Calculated properties

Task: estimate the PBE+D3(BJ) result for monoclinic F3 P3 Pd1 Ta2 in Cm, no. 8.
Answer: theoretical band gap 0.32 eV

Q: What does r2SCAN give for Hf3C2 in P63/mmc (at 6 GPa)?
A: The electronic density of states near the Fermi level (within about 0.2 eV) is 0.232 states/eV per atom.

Q: What does r2SCAN+D3(BJ) give for monoclinic Br4 Cu1 Ga1 in P2/m, no. 10 (remark: doubtful)?
A: The orientationally averaged effective hole mass (harmonic average) is 1.572 mₑ.

Task: estimate the vdW-DF-cx result for Ga4TeSe3 in P3m1 (+2.4% uniaxial strain along [11-20]) (remark: doubtful: the gap is so narrow that the bands may be inverted).
Answer: m_e* 0.07 mₑ